First-principles data

We ran r²SCAN+SOC on tin substituting for aluminum (site 3 of 4) in Ca$_3$YAl$_8$ in P3m1 (site fraction 1/24) and found that its electronic density of states near the Fermi level (within about 0.4 eV) is 0.487 states/eV per atom.
When a (100) slab of ordered Cd$_{0.4}$Zn$_{0.6}$Se in I$\bar{4}$m2 (6.1 Å thick layer) is calculated with PET-MAD-S 1.6+D3(BJ) (machine-learned potential), the E$_{surf}$ is 0.57 J m⁻².
When Y$_3$RuAl$_3$Sn$_2$ in P31m is calculated with r²SCAN+rVV10+SOC, the electronic density of states near the Fermi level (within about 0.4 eV) is 0.313 states/eV per atom.
When Sr$_2$PtNi$_3$Ge$_4$ in P$\bar{4}$m2 is calculated with r²SCAN+SOC, the electronic density of states near the Fermi level (within about 0.4 eV) is 0.551 states/eV per atom.
When a (110) slab of chalcopyrite CdSnSb$_2$ (4.6 Å thick layer) is calculated with DFT-LDA, the computed electronic band gap is 0.73 eV.
When RhPSe in P2$_1$3 is calculated with HSE06 hybrid DFT, the computed electronic band gap is 1.86 eV.
When a (110) film of MnPtCuAl (about 11 Å thick, with In for the outermost Al) is calculated with HSE06 hybrid DFT, the vacuum work function is 4.36 eV.
When Ag$_7$AuSn in Imm2 is calculated with r2SCAN meta-GGA, the volume is 18.0 Å³ per atom.
When Zr$_2$CrZn in P4/mmm is calculated with BEEF-vdW, the electronic density of states near the Fermi level (within about 0.4 eV) is 1.153 states/eV per atom.
We ran HSE06 hybrid DFT on germanium substituting for antimony in Ra$_2$MgSb$_2$ in Ibam (site fraction 1/12) and found that its computed largest spacing between adjacent energy levels near the Fermi level is 0.593 eV, its computed E$_{LUMO}$ − E$_{HOMO}$ is 0.593 eV, its total magnetic moment per cell is 1 μ_B and its largest atomic spin magnetic moment is 0.335 μ_B.
When a neutral phosphorus monovacancy (next to 1 Nb and 5 Ta) in Ta4NbWP6 in Imm2, #44 (simulation box of 36 atoms) is calculated with r2SCAN meta-GGA, the electronic density of states near the Fermi level (within about 0.4 eV) is 0.338 states/eV per atom.
We ran PET-OMat-S (machine-learned potential) on a neutral aluminum-site vacancy (next to 4 As) in ordered Ga$_{0.5}$Al$_{0.5}$As$_{0.5}$Sb$_{0.5}$ in P$\bar{4}$m2 (32 atoms per supercell, pure elements as reference) and found that its formation enthalpy is 3.19 eV.
When a (11$\bar{2}$0) slab of TaVCrC$_2$ in R3m (8.9 Å thick layer) is calculated with WC, the electronic density of states near the Fermi level (within about 0.2 eV) is 0.700 states/eV per atom, the spin polarization near the Fermi level is -3.42 % and the largest atomic spin magnetic moment is 1.585 μ_B.
We ran r2SCAN meta-GGA on a (001) slab of LaRhSn$_2$ in Cmcm (4.6 Å thick layer) and found that its E$_{surf}$ is 0.98 J m⁻².
When TiNbNi2 in Imma is calculated with PET-OMat-S (machine-learned potential), the bulk modulus is 164 GPa.
When the (100) surface of Fe5Ga in Cmmm (5.9 Å film) is calculated with r2SCAN meta-GGA, the ⟨d$_{NN}$⟩ is 2.479 Å, the separation of the film's two opposite outermost atomic planes is 4.161 Å and the minimum atomic pair distance r$_{min}$ is 2.459 Å.
We ran r2SCAN meta-GGA on TiCr$_2$MnO$_8$ in Cm and found that its formation energy from the elements is -2.34 eV per atom.
We ran HSE06 hybrid DFT on ordered K$_{1.5}$Rb$_{0.5}$Al$_2$As$_2$O in P1 and found that its formation energy from the elements is -1.25 eV per atom.
We ran HSE06 hybrid DFT on CoCu$_3$Al$_4$ in P4/mmm and found that its computed electronic band gap is 0.00 eV.
We ran DFT-LDA on lead substituting for gallium (next to 3 N) in GaAlNAs in Cm (site fraction 1/9) and found that its electronic density of states near the Fermi level (within about 0.4 eV) is 0.149 states/eV per atom.
When germanium substituting for tin in Rh$_2$In$_2$Sn in P4/mbm (site fraction 1/6) is calculated with r2SCAN meta-GGA, the substitutional energy is 0.17 eV.
We ran optPBE-vdW on a (10$\bar{1}$1) slab of U$_2$PN$_2$ in P$\bar{3}$m1 (8.7 Å thick layer) and found that its vacuum work function is 2.64 eV.
When a thin film exposing the (001) face of Ba$_4$PtP (approximately 10 Å thick, indexed in the ordered unit cell, with Pd on the outermost Pt sites) is calculated with DFT (PBEsol), the ⟨d$_{NN}$⟩ is 3.054 Å, the vertical height h between the lowest and highest atoms is 6.775 Å and the nearest-neighbour distance from a substitution site to the rest of the slab is 3.026 Å.
We ran r²SCAN+D3(BJ) on ordered Zr$_{0.75}$Ti$_{0.25}$S$_2$ in R$\bar{3}$m and found that its volume is 22.4 Å³ per atom.
When La$_4$AgZn$_2$Al in C2/m is calculated with r2SCAN meta-GGA, the average nearest-neighbor distance around Ag (CN = 8) is 3.282 Å.
We ran r²SCAN+D3(BJ)-ATM on a neutral yttrium-on-indium antisite in Y$_3$PtAu$_2$In$_3$ in P31m (27 atoms per supercell, pure elements as reference) and found that its formation enthalpy is 0.51 eV.
When fluorine substituting for oxygen (next to 4 Sn) in a sheet of Sn$_3$CuO$_4$ (site fraction 1/16) is calculated with HISS (remark: doubtful), the vacuum work function is 4.82 eV.
When scandium substituting for titanium in LiNbO3-type magnesium titanium trioxide (site fraction 1/8) is calculated with DFT-LDA, the total magnetic moment per cell is 0.952 μ_B and the largest atomic spin magnetic moment is 0.133 μ_B.
When a sheet of SnZnTe2 in P63mc (1 layer) is calculated with HSE06+D3(BJ), the computed electronic band gap is 1.57 eV.
We ran r²SCAN+D3(BJ) on a (10$\bar{1}$0) slab of ScAgGa in P$\bar{6}$2m (12.8 Å thick layer) and found that its vacuum work function is 3.95 eV.
We ran r2SCAN meta-GGA on Mg$_3$Sc$_4$Hf in P4/mmm and found that its electronic density of states near the Fermi level (within about 0.2 eV) is 0.933 states/eV per atom.
We ran DD-r²SCANH on Pb8SSe6Te in Cmmm and found that its computed largest spacing between adjacent energy levels near the Fermi level is 0.827 eV and its computed E$_{LUMO}$ − E$_{HOMO}$ is 0.827 eV.